Relaxed structures from a DFT study of a free-standing (001) film of 6 cation layers cut from polar orthorhombic (Pca21) ZrO2; polar axis c, with 3 H2O taken up on each face per 27 Å² cell, faces named by its polarization as cut

They can include metastable forms, forms that only their symmetry keeps from distorting, and reference structures, such as a clean host or a free molecule. Many lattices were held, and may come from another functional. Learned potentials proposed many of the starting structures, and made any amorphous part.

A film (12 H, 30 O and 12 Zr atoms), relaxed in r2SCAN+rVV10:
54
Lattice="5.0622 0 0 0 5.2732 0 0 0 34.8" pbc="T T F"
H 4.21 4.013 7
O 3.924 3.362 7.645
H 4.6 3.391 8.363
H 2.395 1.45 9.026
H 2.838 4.031 9.046
H 1.002 2.688 9.85
H 3.991 0.068 9.921
O 4.702 0.749 10.041
O 2.175 1.6 9.952
O 0.289 3.371 9.972
O 2.831 4.225 10
Zr 1.211 5.119 11.118
Zr 3.79 2.481 11.165
O 2.562 0.908 12.351
O 0.031 1.46 12.44
O 2.436 3.544 12.384
O 4.96 4.095 12.395
Zr 1.24 2.524 13.693
Zr 3.759 5.158 13.678
O 2.497 1.471 14.935
O 2.503 4.111 14.947
O 5.012 0.906 14.978
O 5.036 3.547 14.96
Zr 3.769 2.497 16.222
Zr 1.227 5.134 16.221
O 2.5 0.899 17.478
O 5.024 1.472 17.509
O 2.497 3.536 17.486
O 5.03 4.108 17.499
Zr 1.238 2.508 18.765
Zr 3.758 5.146 18.763
O 5.03 0.899 20.049
O 2.514 1.465 20.011
O 5.026 3.534 20.042
O 2.49 4.099 20.024
Zr 3.769 2.487 21.307
Zr 1.225 5.12 21.295
O 2.434 0.913 22.551
O 4.967 1.467 22.63
O 2.567 3.551 22.584
O 0.03 4.102 22.611
Zr 3.739 5.167 23.822
Zr 1.26 2.525 23.867
O 2.829 1.627 24.949
O 0.296 0.767 25.016
O 4.701 3.412 25.017
O 2.17 4.276 24.996
H 3.531 2.308 25.117
H 1.456 4.964 25.098
H 0.047 0.858 25.944
H 4.834 3.681 25.936
H 2.993 4.536 26.58
O 3.679 4.694 27.267
H 3.338 0.144 27.8

A film (12 H, 30 O and 12 Zr atoms), relaxed in r2SCAN+rVV10:
54
Lattice="5.0622 0 0 0 5.2732 0 0 0 35" pbc="T T F"
H 4.204 4.007 7.006
O 3.924 3.367 7.665
H 4.607 3.411 8.376
H 2.412 1.501 9.042
H 2.848 4.074 9.065
H 4.01 0.119 9.928
H 1.021 2.74 9.865
O 4.72 0.8 10.048
O 2.193 1.653 9.968
O 0.308 3.423 9.985
O 2.849 4.279 10.017
Zr 1.225 5.172 11.133
Zr 3.81 2.532 11.176
O 2.581 0.954 12.367
O 0.052 1.502 12.447
O 2.456 3.589 12.399
O 4.979 4.136 12.406
Zr 1.263 2.56 13.706
Zr 3.774 5.194 13.689
O 5.033 0.94 14.985
O 2.516 1.508 14.953
O 5.057 3.583 14.971
O 2.522 4.149 14.961
Zr 3.792 2.535 16.234
Zr 1.245 5.174 16.236
O 2.52 0.933 17.498
O 5.049 1.507 17.516
O 2.517 3.566 17.496
O 5.051 4.139 17.514
Zr 1.262 2.539 18.779
Zr 3.778 5.175 18.776
O 2.528 1.488 20.04
O 2.504 4.13 20.026
O 5.056 0.922 20.052
O 5.05 3.564 20.062
Zr 3.796 2.512 21.306
Zr 1.249 5.153 21.321
O 2.454 0.939 22.604
O 4.994 1.488 22.612
O 2.589 3.574 22.563
O 0.057 4.124 22.648
Zr 1.283 2.55 23.835
Zr 3.765 5.184 23.88
O 0.324 0.805 24.995
O 2.846 1.66 25.025
O 4.732 3.43 25.049
O 2.196 4.282 24.962
H 3.559 2.343 25.148
H 1.485 4.963 25.08
H 0.33 1.002 25.949
H 4.949 3.579 25.976
H 2.089 1.649 26.631
O 1.409 1.679 27.346
H 1.694 1.031 27.994

A film (12 H, 30 O and 12 Zr atoms), relaxed in r2SCAN+rVV10:
54
Lattice="5.0622 0 0 0 5.2732 0 0 0 34.8" pbc="T T F"
H 3.858 2.073 7.012
O 3.251 2.627 7.509
H 2.859 2.034 8.187
H 4.94 3.527 8.818
H 2.613 4.114 8.823
H 3.867 0.149 9.68
H 1.324 2.346 9.654
O 0.182 3.46 9.733
O 4.574 0.832 9.814
O 2.049 1.676 9.779
O 2.719 4.307 9.763
Zr 3.664 2.538 10.944
Zr 1.115 5.235 10.898
O 4.872 4.145 12.139
O 2.48 0.964 12.175
O 5.012 1.518 12.199
O 2.345 3.611 12.167
Zr 1.17 2.558 13.471
Zr 3.692 5.187 13.456
O 4.946 0.947 14.741
O 2.418 1.515 14.738
O 4.961 3.59 14.721
O 2.434 4.152 14.732
Zr 3.698 2.551 15.999
Zr 1.165 5.192 16.001
O 2.432 0.944 17.278
O 4.966 1.52 17.267
O 2.433 3.579 17.273
O 4.963 4.152 17.266
Zr 1.165 2.549 18.543
Zr 3.706 5.186 18.542
O 4.984 0.951 19.793
O 2.44 1.517 19.823
O 4.961 3.594 19.807
O 2.431 4.158 19.813
Zr 3.694 2.568 21.071
Zr 1.182 5.205 21.087
O 4.909 1.514 22.329
O 2.38 0.963 22.408
O 2.503 3.6 22.376
O 5.043 4.148 22.374
Zr 1.15 2.542 23.598
Zr 3.735 5.182 23.646
O 0.242 0.811 24.726
H 0.951 0.129 24.85
O 2.768 1.665 24.807
O 4.657 3.434 24.798
O 2.114 4.29 24.762
H 3.943 2.75 24.916
H 2.545 1.514 25.732
H 2.122 4.082 25.713
H 0.374 3.406 26.406
O 1.065 3.358 27.109
H 0.781 3.975 27.788
